r2SCAN+rVV10 gives the reaction In(CH3)2* → InCH3* + CH3* (decomposition of an adsorbed fragment; the group's CH3 moves to a surface Ge atom that is three or more bonds from its site, and its In atom bonds to a surface Ge atom that is two bonds from its site) at the two atoms of one dimer (Ge-In(CH3)2 and Ge-CH3) on otherwise clean Ge(001)-2×1 (2.56 nm² cell) (remark: this method missed its lab check on barriers; the reference surface relaxed to a lower form) an activation energy barrier (E_a) of 0.56 eV and a reverse barrier height E_b,rev of 1.34 eV. HSE06-D3(BJ)//r2SCAN+rVV10 with a ωB97M-V cluster correction predicts that the reaction O-SiH2(SiH3)* + H2O → O-SiH2(OH)* + SiH4 (co-reactant's ligand exchange; following O-H* + Si3H8 → O-SiH2(SiH3)* + SiH4; the grafted Si is bonded to one O of the surface) on (101)-oriented alpha-cristobalite SiO₂ with a silanol number of 4.9 OH/nm2 (all single silanols) (A_cell = 1.63 nm²) (remark: r2SCAN+rVV10 missed its lab check on barriers) has a ΔE‡ relative to the adsorbed reactants of 1.58 eV, a barrier height measured from the separated reactants of 0.87 eV and a backward activation energy from the adsorbed product complex of 2.63 eV.